First-principles data

formula & case & functional & remark & difference in gas-referenced transition-state energy between the covered and clean surfaces (covered − clean) [eV] \\
\hline
reaction Rh(acac)(cod)* → Rh(acac)* + cod* on Rh(111) precovered with 0.6 acac per nm² & 1.57 nm² cell, acac: acetylacetonate, cod: 1,5-cyclooctadiene & optB88-vdW//rev-vdW-DF2 & the same calculation in rev-vdW-DF2 missed its lab check on clean surfaces' barriers; the clean surface's value is doubtful; DFT didn't follow the whole path & 0.07 \\
*N$_2$O → *NO + *N on Ir(111) predosed with oxygen to 9.7 atoms nm⁻² & 1.03 nm² of surface per periodic cell & RPBE//rev-vdW-DF2 & the layer rearranges into a higher form than its reference, and a lower one may exist; the search may have missed a lower arrangement of the layer; it binds differently on the clean surface & 1.36 \\
elementary step NH$_3$* → NH$_2$* + H* on the Ru(0001) surface precovered by 3.1 Me-amd nm⁻² & 1.59 nm² cell, Me-amd: N,N'-dimethylacetamidinate & RPBE//rev-vdW-DF2 & the clean surface's cell may differ in width & 0.78 \\
the reaction Si3H8* → SiH3SiHSiH3* + H* on Co/Si-terminated CoSi(100) precovered with 8.5 Cl per nm² & 1.17 nm² cell & rev-vdW-DF2 & this method missed its lab check on clean surfaces' barriers; the surface itself rearranges; the layer rearranges into a higher form than its reference, and a lower one may exist; the barrier may be too low, as DFT didn't follow the whole path; it binds differently on the clean surface; the clean surface's value is doubtful & 4.14 \\
reaction Ru(chd)(CO)3* → Ru(chd)(CO)2* + CO* on Al-terminated RuAl(100) precovered with 22.3 Ru per nm² & 1.61 nm² cell, chd: 1,3-cyclohexadiene & optB88-vdW//rev-vdW-DF2 & the same calculation in rev-vdW-DF2 missed its lab check on clean surfaces' barriers; the barrier may be too high, as the path starts above the reactants' lowest state; the search may have missed a lower arrangement of the layer; it binds differently on the clean surface & -3.66 \\
reaction AlH3(N(CH3)3)* → AlH3* + N(CH3)3* on Mo(110) precovered with 2.3 (Cp) per nm² & 1.75 nm² of surface per periodic cell & r²SCAN+rVV10//rev-vdW-DF2 & the same calculation in rev-vdW-DF2 missed its lab check on clean surfaces' barriers; the clean surface was searched harder than the layer; the clean surface's cell may differ in width & -0.08 \\
reaction Si$_2$H$_6$* + Cl* -> SiH$_3$SiH$_2$* + HCl* on silicon-terminated NiSi$_2$(111) precovered with 8.7 Cl/nm² & 1.15 nm² of surface per periodic cell & RPBE//rev-vdW-DF2 & the barrier may be too high, as the path starts above the reactants' lowest state; the surface itself rearranges; the layer rearranges into a higher form than its reference, and a lower one may exist; a lower path, on which other bonds change too, may exist & 3.81 \\
decomposition of SiH$_2$I$_2$* to SiHI$_2$* + H* over silicon-terminated Mo$_3$Si(110) with preadsorbed chlorine (8.9 atoms/nm²) & 1.35 nm² of surface per periodic cell & RPBE//rev-vdW-DF2 & the barrier may be too high, as the path starts above the reactants' lowest state; the surface itself rearranges; the layer rearranges into a higher form than its reference, and a lower one may exist; it binds differently on the clean surface & 4.89 \\
reaction Si$_2$H$_6$* + Cl* -> SiH$_3$SiH$_2$* + HCl* on silicon-terminated CoSi$_2$(111) precovered with 9.0 Cl/nm² & 1.12 nm² of surface per periodic cell & RPBE//rev-vdW-DF2 & the barrier may be too high, as the path starts above the reactants' lowest state; the surface itself rearranges; the layer rearranges into a higher form than its reference, and a lower one may exist; may include a further rebuilding of the surface; it binds differently on the clean surface & 3.53 \\
the reaction Sc(N(CH3)2)3* → Sc(CH3NCH2)(N(CH3)2)2* + H* on Al/Sc-terminated Al3Sc(111) precovered with 5.4 C2H5 per nm² & 2.03 nm² cell & optB88-vdW//rev-vdW-DF2 & the same calculation in rev-vdW-DF2 missed its lab check on clean surfaces' barriers; the barrier may be too high, as the path starts above the reactants' lowest state; it binds differently on the clean surface & 2.16 \\
the reaction WO2Cl2* → WO2Cl* + Cl* on Si-terminated tetragonal WSi2(112) precovered with 18.5 W per nm² & 1.24 nm² cell & optB88-vdW//rev-vdW-DF2 & the same calculation in rev-vdW-DF2 missed its lab check on clean surfaces' barriers; the surface itself rearranges; the layer is metastable; the clean surface's value is doubtful & -5.23 \\
the reaction Mo(C6H6)2* → Mo(C6H6)* + C6H6* on Si-terminated tetragonal MoSi2(112) precovered with 19.4 Mo per nm² & 1.65 nm² cell & rev-vdW-DF2 & this method missed its lab check on clean surfaces' barriers; the barrier may be far too high, as the path may not begin at the reactant's lowest pose; the surface itself rearranges; the clean surface's value is doubtful; only an estimate, as no saddle converged; it binds differently on the clean surface & -5.78 \\